Simulation summary

crystal	space group	case	method	result
monoclinic Mn2Fe3Co2Pt	C2/m	-	PBEsol+DMFT	maximum PM-phase persistent d-shell moment 3.371 Bohr magnetons; largest instantaneous d-shell magnetic moment 3.571 Bohr magnetons
triclinic CrAs2S4	P-1	-	PBEsol+DMFT	maximum PM-phase persistent d-shell moment 3.677 Bohr magnetons; largest instantaneous d-shell magnetic moment 3.828 Bohr magnetons
tetragonal Co2NiAl	P4/mmm	-	PBEsol+DMFT	maximum PM-phase persistent d-shell moment 0.829 Bohr magnetons; largest instantaneous d-shell magnetic moment 1.580 Bohr magnetons; quasiparticle mass renormalization 2.270
Mn5V3	Cmmm	-	PBEsol+DMFT	maximum PM-phase persistent d-shell moment 3.185 Bohr magnetons; largest instantaneous d-shell magnetic moment 3.457 Bohr magnetons
cubic Heusler Mn3Ga	-	+3% equibiaxial strain in (111), other strain components zero	PBEsol+DMFT	maximum PM-phase persistent d-shell moment 2.610 Bohr magnetons; largest instantaneous d-shell magnetic moment 3.032 Bohr magnetons
tetragonal VMo2	I4/mmm	-	PBEsol+DMFT	maximum PM-phase persistent d-shell moment 0.127 Bohr magnetons; largest instantaneous d-shell magnetic moment 1.816 Bohr magnetons; quasiparticle mass renormalization 1.153
monoclinic Sc2Fe2CoAl	C2/m	+2% equibiaxial strain in (100), other strain components zero	PBEsol+DMFT	maximum PM-phase persistent d-shell moment 1.255 Bohr magnetons; largest instantaneous d-shell magnetic moment 2.093 Bohr magnetons; quasiparticle mass renormalization 2.564
tetragonal TaNi2Al5	I4/mmm	-	PBEsol+DMFT	maximum PM-phase persistent d-shell moment 0.021 Bohr magnetons; largest instantaneous d-shell magnetic moment 0.914 Bohr magnetons; quasiparticle mass renormalization 1.051